| Formula | System | Method | Remark | Result |
|---|---|---|---|---|
| interstitial H near the interface of HfO2 on Si(001) | 0.5 Å into the Si from interface 2, the lower (001) face of Si against HfO2, bonded to 1 O at charge +1, bonded to 2 Hf at charge -1 | HISS | one site in one model; one charge is only metastable; its depth differs with its charge; the same calculation in HSE06 missed its lab check | ε(+1/0) − E_VBM, Si 2.66 eV; ε(0/-1) − E_VBM, Si -0.53 eV |
| O vacancy near the interface of HfO₂/SiO₂ on the (001) surface of Si | 1.7 Å into amorphous SiO₂ from interface 3 (second SiO₂/HfO₂ interface), site bonded to 2 Si | r²SCAN | one site in one model; one charge is only metastable; the same calculation in HSE06 missed its lab check | ε(+1/0) − E_VBM, Si -1.24 eV |
| near-interface N interstitial in Si₄O₅N₂/Si(001) | d = 1.5 Å into Si from interface 2, 3-fold Si coordination for q = +1, 2-fold for q = -1 | r²SCAN | one site in one model; includes a wider rearrangement of the stack; its rebonding leaves an atom further out short of a bond; the defect moves or rebonds away from this site; the same calculation in HSE06 missed its lab check | ε(+1/0) − E_VBM, Si 0.30 eV |
| an O vacancy with added NH near the interface of SiO2 on Si(001) (model 2) | 0.2 Å into the amorphous SiO2 from interface 1 | HSE | one site in one model; one charge is only metastable; the passivant doesn't stay bonded at the defect; this method missed its lab check | ε(0/-1) − E_VBM, Si 3.02 eV; ε(0/-2) − E_VBM, Si 2.12 eV; ε(-1/-2) − E_VBM, Si 1.21 eV |
| near-interface H interstitial in Si₂N₂O/Si(001) | d = 1.3 Å into Si from interface 2, 2-fold Si coordination for q = +1, 1-fold for q = -1 | TASK | one site in one model; the same calculation in HSE06 missed its lab check | ε(+1/-1) − E_VBM, Si 0.45 eV |